Simulation summary

Compound & Symmetry & Case & Functional & Remark & Result \\
\hline
Si2N2O & Cmc21 & Al on Si's site next to P on Si's site, in its lowest form at each charge & r²SCAN & the pair may not be bound; not checked against measurements & lowest diagonal component of the elastic dipole tensor in its principal axes, for charge state -2 and a Fermi level at the valence band edge (positive if it swells the crystal) 7.2 eV; middle eigenvalue of the elastic dipole tensor, charge state -2, E$_F$ at the valence band maximum (positive for lattice expansion) 15.7 eV; largest elastic dipole eigenvalue at charge -2, Fermi energy at the valence-band maximum (positive if the lattice expands) 21.7 eV \\
gas-phase oxidative addition Ir(EtCp)(CO) + SiH2Cl2 → Ir(SiH2Cl)(EtCp)Cl(CO) & - & - & PBE0-D3(BJ)//ωB97X-D3(BJ) & the same calculation in ωB97M-V missed its lab check on activation energies; a lower saddle may exist; strong spin-orbit coupling is left out & TS enthalpy relative to isolated reactants (triplet surface, T = 298 K) 3.8 kJ mol⁻¹ \\
NH$_2$/H-terminated AlN(10-10) (one NH$_2$ per surface Al, one H per surface N) & - & reaction N-H* + AlH3(NEtMe2) → N-AlH2(NEtMe2)* + H2 (first ligand exchange), 0.93 nm² cell & HSE06-D3(BJ)//r2SCAN+rVV10 & - & calculated energy gap of the unreacted thin slab including surface states 4.89 eV; E$_{HOMO}$ − E$_{vac}$ of the slab before the reaction step -5.95 eV; position of the initial slab's lowest empty electronic state relative to E$_{vac}$ -1.06 eV; calculated thin-slab band gap including surface states at the transition state 4.08 eV; calculated band gap of the thin slab after the reaction step (surface states included, any gas-phase product removed) 4.39 eV; E$_{HOMO}$ − E$_{vac}$ of the slab after the reaction step with any gaseous product removed -5.09 eV \\
near-interface Ge dangling-bond defect backed by one Ge and two Si at SiO$_2$ on relaxed Si$_{0.75}$Ge$_{0.25}$(001) & - & 1.4 Å into the Si0.75Ge0.25 from interface 1, total charge 0, reaction: Ge• + H2O → Ge-OH + H & HSE06 + transition-state theory with a kT/h prefactor & one path at one site in one model; the bonds that change differ from those named; the released atom ends up bonded, not free; more than one step, with one saddle converged; not checked against measurements & lg(k$_f$/s⁻¹), ZPE-corrected, at 125 °C -6.4; lg(k$_f$/s⁻¹), ZPE-corrected, at 400 °C 1.7 \\
Ag at a (11-22)[1-100] STGB in hcp Ru & - & substituting for Ru, 4.23 solute atoms per nm² & r2SCAN + Landauer transport & this method missed its lab check on pure metals' clean boundaries; may not be converged & solute contribution to the specific grain boundary resistance 0.217 fΩ m²; RA 0.609 fΩ m²; electron reflection coefficient R (mean) 50.6 %; ballistic Landauer conductance per unit area 0.8304 ×10¹⁵ S/m² \\
Nb & Im-3m & Na diffusion by exchange with a vacancy, on Nb's site, paired with a vacancy of Nb & optB86b-vdW on r2SCAN geometries & the same calculation in r2SCAN missed its lab check on differences between solutes & intrinsic diffusion activation energy (equilibrium vacancies) 2.97 eV; Q at fixed vacancy concentration 0.17 eV \\
amorphous In-Ga-Zn oxide (In:Ga:Zn = 1:3:6) & - & O atom (bonded to 1 Ga and 2 Zn at 1.83 to 2.02 Å), defect-free, quenched sample 6 & HSE06 on r2SCAN geometries & such values missed their lab check; a learned potential made the glass & C_Q(¹⁷O) 5.15 MHz \\
alpha-Sb$_2$Te$_3$ & - & point defect Co$_\text{Sb}$ & HSE & - & nearest-neighbor Co-Te distance (charge state -1) 2.76 Å; Co displacement from the ideal lattice site, charge state -1 0.12 Å; nearest-neighbor Co-Te distance (charge state -2) 2.73 Å; Co displacement from the ideal lattice site, charge state -2 0.05 Å \\